Calculated properties

AlO₅SrTa [C2/c, monoclinic] | HSE06 | calculated band-gap energy 5.52 eV
BaAg2ZrBr8 [P-1] | HSE06 | calculated band-gap energy 2.71 eV
Au₂Ca₈N₃ [C2/m, monoclinic] | r²SCAN | calculated band-gap energy 0.00 eV
Rb2CuCrSe4 [Fddd] | r²SCAN+rVV10 | calculated band-gap energy 0.00 eV
CuNb₂Te₄ [C2/m, monoclinic] | r²SCAN | calculated band-gap energy 0.00 eV
soddyite (U₂SiO₈·2H₂O) | HSE06 | calculated band-gap energy 4.07 eV
H₆Li₂MnNa [R3, rhombohedral] | HSE06 | calculated band-gap energy 2.58 eV
CsMnO₈Sn₃ [P1, triclinic] | HSE06 | calculated band-gap energy 2.60 eV
Cu₄Si₄Ti₃ [Immm, orthorhombic] | HSE06 | calculated band-gap energy 0.00 eV
O₅PPbV [P-1, triclinic] | HSE06 | calculated band-gap energy 2.94 eV
BiGaO₃ [Pmc2₁, orthorhombic] | r²SCAN | calculated band-gap energy 3.01 eV
C₇H₈N₂O₃S [P-1, triclinic] | HSE06 | calculated band-gap energy 3.33 eV
Cl₁₂CuFr₄Sb₂ [C2/m, monoclinic] | HSE06 | calculated band-gap energy 1.01 eV
CuCoGeS4 [Imma] | HSE06 | calculated band-gap energy 0.94 eV
C₁₀H₈Hg₂N₆S₄ [C2/c, monoclinic] | HSE06 | calculated band-gap energy 3.90 eV
Ba₃Pd₃Zn [C2/m, monoclinic] | r²SCAN | calculated band-gap energy 0.00 eV
RhTa3S6 [P6322] | HSE06 | calculated band-gap energy 0.00 eV
Al₂CaSe₄ [Cccm, orthorhombic] | HSE06 | calculated band-gap energy 3.89 eV
iridium trioxide [P6₃22, hexagonal] | HSE06 | calculated band-gap energy 0.00 eV
AlB₈TaZr₂ [P6/mmm, hexagonal] | r²SCAN | calculated band-gap energy 0.00 eV
BaCr4Sb2O12 [I4/m] | HSE06 | calculated band-gap energy 4.67 eV
BaCa2Se3 [P-3m1] | HSE06 | calculated band-gap energy 2.67 eV
12442-type As₄Ca₂F₂Fe₄K | r²SCAN | calculated band-gap energy 0.00 eV [experiment: band gap 0 eV (12442 type, a metal, no gap)]
sodium antimonite [C2/c, monoclinic] | HSE06 | calculated band-gap energy 2.33 eV
O₉RuSr₃Ti₂ [P-3m1, trigonal] | r²SCAN | calculated band-gap energy 0.00 eV
F₉NaRb₃Zn₂ [P-3m1, trigonal] | HSE06 | calculated band-gap energy 0.00 eV
H₂Np₂PSe [P-3m1, trigonal] | r²SCAN | calculated band-gap energy 0.00 eV
AlBa₂O₆Os [Fm-3m, cubic] | HSE06 | calculated band-gap energy 1.88 eV
In₂S₃Sn₂ [C2/c, monoclinic] | r²SCAN+rVV10 | calculated band-gap energy 0.00 eV
NiSe₃V [Ama2, orthorhombic] | HSE06 | calculated band-gap energy 0.00 eV
Cl₆Cu₂K₂Rb [C2/m, monoclinic] | HSE06 | calculated band-gap energy 0.00 eV
CoMn2O4 [I41/amd] | HSE06 | calculated band-gap energy 2.69 eV